DFT results

Calculations on the (10-10) face of CoPtCu₄ [No. 164] (4.5 Å film) with HSE06 hybrid DFT yield a magnetic moment per atom of 0.3 μB/atom. Calculations on Cu_{Zn} in chalcopyrite ZnGeP₂ (1 in 10) with MACE-MPA-0 (machine-learned potential) yield a ΔE_sub of 0.4 eV. With HSE06 hybrid DFT, we obtain for a neutral H interstitial in Cu2Ni3Ge2 [R-3m] (28-atom cell) a near-Fermi-level density of states (DOS, window half-width ≈ 0.4 eV) of 0.276 states/eV per atom. With HSE06 hybrid DFT, we obtain for the (1 1 0) face of Rb₂KCoH₆ [No. 225] (8.8 Å film) an electron affinity (EA) of 1.6 eV. With HSE06 hybrid DFT, we obtain for Ga substituting for Mn in RbK2Mn2F7 [I4/mmm] (1 in 4) (remark: not the ground state; doubtful) a computed largest gap near EF of 1.326 eV. With LC-ωPBE, we obtain for a neutral Y interstitial in Y6ZnGeN8 [P-42m] (32-atom cell) (remark: doubtful) a computed largest gap near EF of 3.693 eV and a net spin magnetic moment per cell of 3 Bohr magnetons. With HSE06 hybrid DFT, we obtain for the (1 0 0) face of YScSb [No. 129] (8.6 Å film) a WF of 3.5 eV. With PBEsol+DMFT, we obtain for Cu₂ZnO₃ [No. 59] a computed bandgap energy of 2.5 eV. With r2SCAN+D3(BJ)-ATM, we obtain for V_{Al}⁰ in In₂GaAlN₄ [No. 38] (32-atom cell, from the pure elements) (remark: doubtful: it includes the strain energy of another functional's geometry) a ΔEf of 8.8 eV. Calculations on Mn₂Pd₃Cu [No. 123] with PBEsol+DMFT (remark: not the ground state) yield a max. long-lived d moment (PM state) of 4.032 Bohr magnetons and a max. instantaneous d moment of 4.109 Bohr magnetons. With DFT (PBEsol), we obtain for MgHg₂Zn₂Te₅ [No. 44] a vt (polycrystal) of 1.609 km/s and a Debye temperature derived from elastic moduli of 170.1 K. With HISS, we obtain for an ultrathin sheet of MoO₂Cl₂ [No. 9] (1 layer) a computed bandgap energy of 3.8 eV. Calculations on Laᵢ⁰ in La₂Pd₆BSn [No. 12] (30-atom cell, from the pure elements) with PET-OMAD-S (machine-learned potential) yield a ΔEf of -0.8 eV. Calculations on Ag substituting for Ca in a sheet of CaMgSbI (1 in 8) with PBEsol+D3(BJ) (remark: doubtful) yield a net spin magnetic moment per cell of 0.433 Bohr magnetons and a maximum spin magnetic moment on a single atom of 0.032 Bohr magnetons. With DFT (PBEsol), we obtain for Zr₂N₂Te [No. 63] a near-Fermi-level density of states (DOS, window half-width ≈ 0.4 eV) of 0.125 states/eV per atom. Calculations on Pb_{Ga} (site 5 of 7) in Ga₇As₃Sb₄ [No. 8] (1 in 21) with r2SCAN meta-GGA yield a ΔE_sub of 1.6 eV. Calculations on Mg2TeS [Cm] with HSE06 hybrid DFT yield a mean nearest-neighbour (NN) distance of tellurium for a coordination number of 4 of 2.748 Å and a mean nearest-neighbour (NN) distance of sulfur for a coordination number of 4 of 2.506 Å. Calculations on Pb₄SnSe₅ [No. 12] with DFT (PBEsol) yield a formation energy of -0.5 eV atom⁻¹. Calculations on V_{O}⁰ (site 4 of 4) in TiHf₂NbO₈ [No. 1] (36-atom cell, from the pure elements) with HSE06 hybrid DFT (remark: doubtful: it includes the strain energy of another functional's geometry) yield a ΔEf of 6.0 eV. Calculations on Srᵢ⁰ in Sr₂LuBiO₆ [No. 12] (30-atom cell) with HSE06 hybrid DFT yield a computed electronic gap between occupied and empty levels of 1.817 eV. Calculations on Nb₁₂Ga₆B₅C [No. 162] with optB88-vdW (remark: doubtful: it includes the strain energy of another functional's geometry) yield a ΔE_mix vs. P63/mmc Nb₂GaC and P63/mmc Nb₂GaB of -8.291 meV/atom. Calculations on Cr_{P}⁰ (site 1 of 3) in La₂CrIr₃P₄ [No. 115] (30-atom cell) with mBEEF (remark: not the ground state) yield a near-Fermi-level density of states (DOS, window half-width ≈ 0.4 eV) of 0.415 states/eV per atom, a spin polarization near EF of 4.68 %, a net spin magnetic moment per cell of 11.1 Bohr magnetons and a maximum spin magnetic moment on a single atom of 3.162 Bohr magnetons. With r2SCAN meta-GGA, we obtain for the (0001) face of MoZn₃ [No. 194] (11.1 Å film) a surface energy per unit area of 1.8 J m⁻². With r2SCAN meta-GGA, we obtain for Co₄PtNi₄ [No. 139] a lattice parameter along the a axis of 7.520 Å and a c-axis lattice parameter of 3.566 Å.